First-principles data

Pca2₁ Hf0.5Zr0.5O2:N (3.12% anion-site substitution, 1.56% of O sites vacant for charge compensation), εxx = εyy = 0% referred to the polar phase's (111) plane, this phase's own lowest-energy orientation, one SQS realization, Hf16Zr16O61N2
functional: DFT-r2SCAN
remark: not checked against measurements
energy relative to the polar orthorhombic Pca2_1 film: 0.0 meV per formula unit

non-polar Pbcn phase of HfO2 with 6.25% of the cations replaced by Y and 6.25% by Nb, εxx = εyy = -2% referred to the polar phase's (001) plane, this phase's own lowest-energy orientation, one SQS realization, Hf28Y2Nb2O64
functional: HSE06 on r2SCAN+rVV10 geometries
remark: not checked against measurements
energy relative to the polar orthorhombic Pca2_1 film: -47.4 meV per formula unit

antipolar Pbca phase of Hf0.5Zr0.5O2 with Mg substituted on 6.25% of the cation sites and 3.12% of the O sites vacant for charge compensation, εxx = εyy = +2% referred to the polar phase's (111) plane, this phase's own lowest-energy orientation, one SQS realization, Hf15Zr15Mg2O62
functional: DFT (LDA)
remark: not checked against measurements
energy relative to the polar orthorhombic Pca2_1 film: -6.2 meV per formula unit

polar orthorhombic (Pca21) ZrO2 with Nd on 6.25% of the cation sites and compensating vacancies on 1.56% of the O sites, clamped to the polar phase's (111) plane at +2% biaxial strain, in its own lowest orientation, one quasi-random Zr30Nd2O63 cell
functional: DFT-PBEsol
remark: not checked against measurements
energy relative to the polar orthorhombic Pca2_1 film: 0.0 meV per formula unit